Computed values

RPBE ΔSCF on r²SCAN+rVV10 geometries run on clean (110) surface of molybdenum, surface Mo atom (bonded to H and 10 Mo, and to 2 C and Ru of the adsorbate; 0.1 Å above the adsorbate-free surface's top heavy atom) beside intact adsorbed (benzene)(1,3-cyclohexadiene)ruthenium, adsorbed at an areal density of 0.89/nm² (remark: its lab check passed, but had no case like this; partly dissociated, with a bond stretched by over 18%) finished: core-level Mo 3d5/2 binding energy (from the Fermi level, calibrated to one measured line) = 228.04 eV, core-level Mo 3d5/2 binding-energy shift (relative to the substrate's own line) = 0.14 eV
harmonic transition-state theory on RPBE//rev-vdW-DF2 run on elementary step cyclo[C(CH)CHCHCHCH]* + O* -> cyclo[C(C)CHCHCHCH]* + OH* on the Ir(111) surface finished: log10 of the forward rate constant in s⁻¹ (200 °C, per site at unit coverages) = 0.0, log10 of the forward rate constant in s⁻¹ (300 °C, per site at unit coverages) = 2.3, log10 of the forward rate constant in s⁻¹ (400 °C, per site at unit coverages) = 4.0, log10 of the backward rate constant in s⁻¹ (300 °C, per site at unit coverages) = 4.4